formula	space group	case	method	atomic volume [A^3/atom]
In2B2NAs3	Amm2	6 GPa	DFT-r2SCAN	16.4
CoAgCu3	R3m	-1% biaxial strain in the (0001) plane	EAM (force field)	12.9
AgCuCdSiTe4	I-4	-0.8% biaxial strain in the (001) plane	DFT-PBEsol	28.8
Y2Ag2Cd3	C2/m	-	r²SCAN+rVV10	22.3
Tl2NaLaF6	I4/m	-	PET-MAD-S 1.6 (machine-learned potential)	18.2
RbPbBr3	R-3c	-	mBEEF	39.9
CoRu2Sb	Fm-3m	biaxial ε∥ = +2%, (111) plane	r²SCAN+rVV10	14.7
BaSrTi2O6	P4mm	biaxial ε∥ = +0.8%, (001) plane	PET-MAD-S 1.6 (machine-learned potential)	12.5